DFT results

Task: estimate the HSE06 result for a Ge–Si defect pair (Ge_{Y}–Si_{Y}) in bixbyite Y2O3 (in its lowest form at each charge) (remark: not checked against measurements).
Answer: change in formation energy at a hydrostatic volume change of -1.5% (charge -2, Fermi level at the valence band top) 57 meV, change in formation energy at a hydrostatic volume change of +1.5% (charge -2, Fermi level at the valence band top) -76 meV, change in formation energy at -2% biaxial strain in the (001) plane in the most favourable orientation (charge -2, Fermi level at the valence band top) -30 meV, change in formation energy at +2% biaxial strain in the (001) plane in the most favourable orientation (charge -2, Fermi level at the valence band top) -305 meV, change in formation energy at -1% strain under uniaxial stress along [110] in the most favourable orientation (charge -2, Fermi level at the valence band top) -72 meV and change in formation energy at +1% strain under uniaxial stress along [110] in the most favourable orientation (charge -2, Fermi level at the valence band top) -125 meV

Q: What does HSE06 give for a B–Ga defect pair (B_{Si}–Ga_{Si}) in 4H-SiC (in its lowest form at each charge) (remark: not checked against measurements)?
A: The change in formation energy at a hydrostatic volume change of -1.5% (charge 0) is -32 meV, the change in formation energy at a hydrostatic volume change of +1.5% (charge 0) is 21 meV, the change in formation energy at -2% biaxial strain in the (001) plane (charge 0) is -225 meV, the change in formation energy at +2% biaxial strain in the (001) plane (charge 0) is 64 meV, the change in formation energy at -1% strain under uniaxial stress along [100] in the most favourable orientation (charge 0) is -106 meV and the change in formation energy at +1% strain under uniaxial stress along [100] in the most favourable orientation (charge 0) is -9 meV.

Task: estimate the HSE06 result for a Ta interstitial defect (Ta_{i}) in corundum (Al2O3) (in its lowest form at each charge) (remark: not checked against measurements).
Answer: change in formation energy at a hydrostatic volume change of -1.5% (charge +3, Fermi level at the valence band top) 630 meV, change in formation energy at a hydrostatic volume change of +1.5% (charge +3, Fermi level at the valence band top) -613 meV, change in formation energy at -2% biaxial strain in the (001) plane (charge +3, Fermi level at the valence band top) 1318 meV, change in formation energy at +2% biaxial strain in the (001) plane (charge +3, Fermi level at the valence band top) -564 meV, change in formation energy at -1% strain under uniaxial stress along [100] (charge +3, Fermi level at the valence band top) 227 meV and change in formation energy at +1% strain under uniaxial stress along [100] (charge +3, Fermi level at the valence band top) -104 meV

Q: What does HSE06 give for a Nb–H defect pair (Nb_{Hf}–H_{i}) in monoclinic HfO2 in P21/c (in its lowest form at each charge) (remark: not checked against measurements)?
A: The change in formation energy at a hydrostatic volume change of -1.5% (charge 0) is -36 meV, the change in formation energy at a hydrostatic volume change of +1.5% (charge 0) is 41 meV, the change in formation energy at -2% biaxial strain in the (001) plane (charge 0) is 68 meV, the change in formation energy at +2% biaxial strain in the (001) plane (charge 0) is -48 meV, the change in formation energy at -1% strain under uniaxial stress along [100] (charge 0) is -7 meV and the change in formation energy at +1% strain under uniaxial stress along [100] (charge 0) is 6 meV.

Task: estimate the HSE06 result for Pt on Si's site next to interstitial Na in diamond cubic Si in Fd-3m (in its lowest form at each charge) (remark: the spin is unsure).
Answer: change in formation energy at a hydrostatic volume change of -1.5% (charge -1, Fermi level at the valence band top) 112 meV, change in formation energy at a hydrostatic volume change of +1.5% (charge -1, Fermi level at the valence band top) -111 meV, change in formation energy at -2% biaxial strain in the (001) plane in the most favourable orientation (charge -1, Fermi level at the valence band top) -88 meV, change in formation energy at +2% biaxial strain in the (001) plane in the most favourable orientation (charge -1, Fermi level at the valence band top) -671 meV, change in formation energy at -1% strain under uniaxial stress along [110] in the most favourable orientation (charge -1, Fermi level at the valence band top) -83 meV and change in formation energy at +1% strain under uniaxial stress along [110] in the most favourable orientation (charge -1, Fermi level at the valence band top) -166 meV

Q: What does HSE06 give for a N–Sr defect pair (N_{O}–Sr_{Hf}) in ordered Hf0.5Zr0.5O2 in Pc (an ordered alloy, in its lowest form at each charge) (remark: the supercell may bias an open shell's anisotropy; not checked against measurements)?
A: The change in formation energy at a hydrostatic volume change of -1.5% (charge +2, Fermi level at the valence band top) is 359 meV, the change in formation energy at a hydrostatic volume change of +1.5% (charge +2, Fermi level at the valence band top) is -378 meV, the change in formation energy at -2% biaxial strain in the (001) plane (charge +2, Fermi level at the valence band top) is 514 meV, the change in formation energy at +2% biaxial strain in the (001) plane (charge +2, Fermi level at the valence band top) is -585 meV, the change in formation energy at -1% strain under uniaxial stress along [100] (charge +2, Fermi level at the valence band top) is 176 meV and the change in formation energy at +1% strain under uniaxial stress along [100] (charge +2, Fermi level at the valence band top) is -177 meV.

Q: What does HSE06 give for B on C's site next to Sn on C's site in C in Fd-3m (in its lowest form at each charge)?
A: The change in formation energy at a hydrostatic volume change of -1.5% (charge +1, Fermi level at the valence band top) is 732 meV, the change in formation energy at a hydrostatic volume change of +1.5% (charge +1, Fermi level at the valence band top) is -717 meV, the change in formation energy at -2% biaxial strain in the (001) plane in the most favourable orientation (charge +1, Fermi level at the valence band top) is 1814 meV, the change in formation energy at +2% biaxial strain in the (001) plane in the most favourable orientation (charge +1, Fermi level at the valence band top) is -1467 meV, the change in formation energy at -1% strain under uniaxial stress along [110] in the most favourable orientation (charge +1, Fermi level at the valence band top) is 387 meV and the change in formation energy at +1% strain under uniaxial stress along [110] in the most favourable orientation (charge +1, Fermi level at the valence band top) is -426 meV.